{"compound": "As dangling bond (backed by one As, one Ga and one In) with added SH near the interface of Al2O3 on As-terminated In0.5Ga0.5As(001)", "system": "1.3 Å inside In0.5Ga0.5As from interface 2, where its bottom As-terminated (001) surface meets Al2O3", "method": "r2SCAN", "remark": "one site in one model; the site was built around H, so may be tight; a lower structure may be missing; the passivant also bonds to other atoms; a nearby site is lower; a lower state of another sort isn't counted; not checked against measurements", "passivation reaction energy (negative if exothermic) exchanging atoms with orthorhombic S8 and H2 molecules (Fermi level at mid-gap of In0.5Ga0.5As) [eV]": -0.32, "passivation reaction energy (negative if exothermic) from H2S, releasing 1/2 H2 (Fermi level at mid-gap of In0.5Ga0.5As) [eV]": -0.04}